Fr2LiMnO4 (Cmc2_1)
functional: r2SCAN+U
number of electrons in occupied 3d states per Mn atom: 4.8
Mn 3d-band center vs. VBM (occupied states): -4.24 eV
number of electrons in occupied 2p states per O atom: 5.0
O 2p-band center vs. VBM (occupied states): -2.78 eV

Rb2Na3InO4 (Pnnm)
functional: r2SCAN
number of electrons in occupied 4p states per Rb atom: 5.9
Rb 4p-band center vs. VBM (occupied states): -10.15 eV
number of electrons in occupied 5s states per In atom: 0.8
In 5s-band center vs. VBM (occupied states): -5.26 eV
number of electrons in occupied 5p states per In atom: 0.9
In 5p-band center vs. VBM (occupied states): -1.61 eV